## gas-phase reaction SnCl3(iPr-amd) → SnCl3 + iPr-amd, iPr-amd: N,N'-diisopropylacetamidinato
PBE0-D3(BJ) results
remark: not checked against measurements
bond-breaking enthalpy at 298 K: 315.7 kJ mol⁻¹
ΔrS(298 K, 1 bar): 210 J/(mol K)

## gas-phase reaction TaCl4(hmds) → TaCl4 + hmds, hmds: bis(trimethylsilyl)amido
CCSD(T)//PBE0-D3(BJ) results
remark: not checked against measurements
bond-breaking enthalpy at 298 K: 385.7 kJ mol⁻¹

## gas-phase reaction Li(iPr-fmd) → Li + iPr-fmd, iPr-fmd: N,N'-diisopropylformamidinato
ωB97M-V//PBE0-D3(BJ) results
remark: not checked against measurements
bond-breaking enthalpy at 298 K: 385.6 kJ mol⁻¹
reaction Gibbs energy, ΔrG, at T = 298 K and p = 1 bar: 345 kJ mol⁻¹
reaction Gibbs energy, ΔrG, at T = 500 K and p = 1 bar: 317 kJ mol⁻¹
reaction Gibbs energy, ΔrG, at T = 700 K and p = 1 bar: 288 kJ mol⁻¹

## gas-phase reaction InMe3(NHMe2) → InMe3 + HNMe2
PBE0-D3(BJ) results
remark: this method missed its lab check
bond-breaking enthalpy at 298 K: 74.1 kJ mol⁻¹
ΔrS(298 K, 1 bar): 162 J/(mol K)

## the gas-phase reaction WCl5(OMe2) → WCl5 + Me2O
ωB97M(2)//PBE0-D3(BJ) results
remark: this method missed its lab check; spin-orbit coupling is treated only roughly
bond-breaking enthalpy at 298 K: 81.1 kJ mol⁻¹

## the gas-phase reaction Ti(OMe)4(NHMe2) → Ti(OMe)4 + HNMe2
r²SCAN-D4//PBE0-D3(BJ) results
remark: not checked against measurements
bond-breaking enthalpy at 298 K: 60.1 kJ mol⁻¹

## gas-phase reaction CH2Cl2 → CH2Cl + Cl
CCSD(T)//PBE0-D3(BJ) results
bond-breaking enthalpy at 298 K: 323.7 kJ mol⁻¹

## gas-phase reaction Mo(CO)5(thf) → Mo(CO)4(thf) + CO, thf: tetrahydrofuran
CCSD(T)//PBE0-D3(BJ) results
bond-breaking enthalpy at 298 K: 133.7 kJ mol⁻¹

## the gas-phase reaction GaF3(PH3) → GaF3 + PH3
ωB97M-V//PBE0-D3(BJ) results
remark: this method missed its lab check
bond-breaking enthalpy at 298 K: 81.2 kJ mol⁻¹
reaction Gibbs energy, ΔrG, at T = 298 K and p = 1 bar: 42 kJ mol⁻¹
reaction Gibbs energy, ΔrG, at T = 500 K and p = 1 bar: 14 kJ mol⁻¹
reaction Gibbs energy, ΔrG, at T = 700 K and p = 1 bar: -14 kJ mol⁻¹

## gas-phase reaction ZnMe2(NH3) → ZnMe2 + NH3
ωB97M-V//PBE0-D3(BJ) results
remark: not checked against measurements
bond-breaking enthalpy at 298 K: 25.7 kJ mol⁻¹
reaction Gibbs energy, ΔrG, at T = 298 K and p = 1 bar: -3 kJ mol⁻¹
reaction Gibbs energy, ΔrG, at T = 500 K and p = 1 bar: -23 kJ mol⁻¹
reaction Gibbs energy, ΔrG, at T = 700 K and p = 1 bar: -43 kJ mol⁻¹

## gas-phase reaction PtF2 → PtF + F
ωB97M-V//PBE0-D3(BJ) results
remark: not checked against measurements; spin-orbit coupling is treated only roughly
bond-breaking enthalpy at 298 K: 413.6 kJ mol⁻¹
reaction Gibbs energy, ΔrG, at T = 298 K and p = 1 bar: 371 kJ mol⁻¹
reaction Gibbs energy, ΔrG, at T = 500 K and p = 1 bar: 343 kJ mol⁻¹
reaction Gibbs energy, ΔrG, at T = 700 K and p = 1 bar: 315 kJ mol⁻¹

## gas-phase reaction RuCpI(CO)2 → RuCp(CO)2 + I
ωB97M-V//PBE0-D3(BJ) results
remark: not checked against measurements
bond-breaking enthalpy at 298 K: 231.3 kJ mol⁻¹
reaction Gibbs energy, ΔrG, at T = 298 K and p = 1 bar: 190 kJ mol⁻¹
reaction Gibbs energy, ΔrG, at T = 500 K and p = 1 bar: 161 kJ mol⁻¹
reaction Gibbs energy, ΔrG, at T = 700 K and p = 1 bar: 131 kJ mol⁻¹

## the gas-phase reaction ZnMe(NHMe) → ZnMe + NHMe
r²SCAN-D4//PBE0-D3(BJ) results
remark: not checked against measurements
bond-breaking enthalpy at 298 K: 295.4 kJ mol⁻¹

## gas-phase reaction W(iBu)Cl5 → WCl5 + iBu
ωB97M-V//PBE0-D3(BJ) results
remark: spin-orbit coupling is treated only roughly
bond-breaking enthalpy at 298 K: 86.1 kJ mol⁻¹
reaction Gibbs energy, ΔrG, at T = 298 K and p = 1 bar: 23 kJ mol⁻¹
reaction Gibbs energy, ΔrG, at T = 500 K and p = 1 bar: -19 kJ mol⁻¹
reaction Gibbs energy, ΔrG, at T = 700 K and p = 1 bar: -61 kJ mol⁻¹

## gas-phase reaction Cu(OEt) → Cu + OEt
PBE0-D3(BJ) results
remark: not checked against measurements
bond-breaking enthalpy at 298 K: 224.8 kJ mol⁻¹
ΔrS(298 K, 1 bar): 126 J/(mol K)

## the gas-phase reaction GaH2 → GaH + H
ωB97M(2)//PBE0-D3(BJ) results
remark: not checked against measurements
bond-breaking enthalpy at 298 K: 166.7 kJ mol⁻¹

## the gas-phase reaction AlHBr2 → AlHBr + Br
CCSD(T)//PBE0-D3(BJ) results
remark: not checked against measurements
bond-breaking enthalpy at 298 K: 421.6 kJ mol⁻¹

## gas-phase reaction ReCp(CO)2(PH3) → ReCp(CO)2 + PH3
ωB97M(2)//PBE0-D3(BJ) results
remark: not checked against measurements
bond-breaking enthalpy at 298 K: 244.4 kJ mol⁻¹

## gas-phase reaction WF6(NHMe2) → WF6 + HNMe2
r²SCAN-D4//PBE0-D3(BJ) results
remark: this method missed its lab check
bond-breaking enthalpy at 298 K: 66.5 kJ mol⁻¹

## the gas-phase reaction Ru(C6H6)(cod) → Ru(C6H6) + cod, cod: 1,5-cyclooctadiene
ωB97M(2)//PBE0-D3(BJ) results
remark: not checked against measurements
bond-breaking enthalpy at 298 K: 407.2 kJ mol⁻¹

## gas-phase reaction Zr(OMe)3(OtBu) → Zr(OMe)3 + OtBu
ωB97M-V//PBE0-D3(BJ) results
remark: not checked against measurements
bond-breaking enthalpy at 298 K: 477.9 kJ mol⁻¹
reaction Gibbs energy, ΔrG, at T = 298 K and p = 1 bar: 422 kJ mol⁻¹
reaction Gibbs energy, ΔrG, at T = 500 K and p = 1 bar: 380 kJ mol⁻¹
reaction Gibbs energy, ΔrG, at T = 700 K and p = 1 bar: 338 kJ mol⁻¹

## gas-phase reaction Pt(nacnac)2 → Pt(nacnac) + nacnac, nacnac: N,N'-dimethyl-2,4-pentanediiminato
ωB97M(2)//PBE0-D3(BJ) results
remark: not checked against measurements
bond-breaking enthalpy at 298 K: 437.8 kJ mol⁻¹

## gas-phase reaction RhCp(CO)(PF3) → RhCp(PF3) + CO
CCSD(T)//PBE0-D3(BJ) results
remark: not checked against measurements; a ground state's spin is unsure
bond-breaking enthalpy at 298 K: 236.7 kJ mol⁻¹

## gas-phase reaction TaH3 → TaH2 + H
r²SCAN-D4//PBE0-D3(BJ) results
remark: not checked against measurements; spin-orbit coupling is treated only roughly
bond-breaking enthalpy at 298 K: 304.5 kJ mol⁻¹

## gas-phase reaction Ba(nacnac)2 → Ba(nacnac) + nacnac, nacnac: N,N'-dimethyl-2,4-pentanediiminato
r²SCAN-D4//PBE0-D3(BJ) results
remark: not checked against measurements
bond-breaking enthalpy at 298 K: 350.8 kJ mol⁻¹

## gas-phase reaction SiH3(NHEt) → SiH3 + NHEt
ωB97M-V//PBE0-D3(BJ) results
remark: not checked against measurements
bond-breaking enthalpy at 298 K: 403.0 kJ mol⁻¹
reaction Gibbs energy, ΔrG, at T = 298 K and p = 1 bar: 355 kJ mol⁻¹
reaction Gibbs energy, ΔrG, at T = 500 K and p = 1 bar: 322 kJ mol⁻¹
reaction Gibbs energy, ΔrG, at T = 700 K and p = 1 bar: 288 kJ mol⁻¹

## gas-phase reaction Sb(NMe2) → Sb + NMe2
CCSD(T)//PBE0-D3(BJ) results
remark: not checked against measurements; a ground state's spin is unsure
bond-breaking enthalpy at 298 K: 179.0 kJ mol⁻¹

## the gas-phase reaction Si(CH2SiMe3)(OMe)3 → Si(OMe)3 + CH2SiMe3
CCSD(T)//PBE0-D3(BJ) results
bond-breaking enthalpy at 298 K: 411.8 kJ mol⁻¹

## gas-phase reaction SiH2(NCMe) → SiH2 + MeCN, NCMe: acetonitrile
r²SCAN-D4//PBE0-D3(BJ) results
remark: not checked against measurements
bond-breaking enthalpy at 298 K: 116.5 kJ mol⁻¹

## gas-phase reaction Sn(triaz)2 → Sn(triaz) + triaz, triaz: 1,3-diisopropyltriazenido
ωB97M(2)//PBE0-D3(BJ) results
remark: not checked against measurements
bond-breaking enthalpy at 298 K: 301.8 kJ mol⁻¹

## the gas-phase reaction TiCl3(OCH2CF3) → TiCl3 + OCH2CF3
r²SCAN-D4//PBE0-D3(BJ) results
remark: not checked against measurements
bond-breaking enthalpy at 298 K: 396.9 kJ mol⁻¹

## gas-phase reaction Ca(iPr-fmd)2 → Ca(iPr-fmd) + iPr-fmd, iPr-fmd: N,N'-diisopropylformamidinato
r²SCAN-D4//PBE0-D3(BJ) results
remark: not checked against measurements
bond-breaking enthalpy at 298 K: 422.3 kJ mol⁻¹